At the DFT-r2SCAN level, Ba3CaRu2O9 (space group P-3m1) (remark: without LO-TO splitting) shows a maximum zone-center phonon frequency (no LO-TO splitting) of 778 cm⁻¹.
At the DFT-r2SCAN level, PrZn2 (space group Imma) (remark: without LO-TO splitting) shows a maximum zone-center phonon frequency (no LO-TO splitting) of 177 cm⁻¹.
According to DFT-r2SCAN, AlF6LiMg (space group P321) (remark: without LO-TO splitting) has a maximum zone-center phonon frequency (no LO-TO splitting) of 679 cm⁻¹.
At the DFT-r2SCAN level, BaF11LiZr2 (space group I4/m) (remark: without LO-TO splitting) shows a maximum zone-center phonon frequency (no LO-TO splitting) of 586 cm⁻¹.
According to r2SCAN+U+rVV10, C4H6CoO6 (space group P2_1/c) (remark: without LO-TO splitting) has a maximum zone-center phonon frequency (no LO-TO splitting) of 3189 cm⁻¹.
According to r2SCAN+rVV10, CdSe (space group P6_3/m) (remark: without LO-TO splitting) has a maximum zone-center phonon frequency (no LO-TO splitting) of 222 cm⁻¹.
At the r2SCAN+rVV10 level, K4ZnBi2 (space group C2221) (remark: without LO-TO splitting) shows a maximum zone-center phonon frequency (no LO-TO splitting) of 261 cm⁻¹.
At the DFT-r2SCAN level, AlS4ScZn (space group Imma) (remark: without LO-TO splitting) shows a maximum zone-center phonon frequency (no LO-TO splitting) of 406 cm⁻¹.